Compound  Space group  Case  Method  Result
MgAgSb  I-4c2  Ag-site Au (9-fold site), 1 of 8 replaced  PBEsol  substitution energy E_sub -0.4 eV
Sr4SbAsBr2  I-4m2  -  HSE06  polycrystalline shear modulus in the Voigt-Reuss-Hill approximation 16.98 GPa; Young's modulus (Voigt–Reuss–Hill average) 41.84 GPa; mixing energy relative to Sr2SbBr and Sr2AsBr in the I41/amd structure 6.888 meV atom⁻¹; Voigt-Reuss-Hill Poisson ratio ν_VRH 0.232; isotropic aggregate VP 3.409 km s⁻¹; polycrystalline shear wave velocity 2.014 km s⁻¹
KAg3Cl5F  Amm2  -  PET-MAD-S 1.6 (machine-learned potential)  enthalpy of formation -1.0 eV/atom
fluorite PaO2  -  -  SevenNet-l3i5 (machine-learned potential)  enthalpy of formation -3.6 eV/atom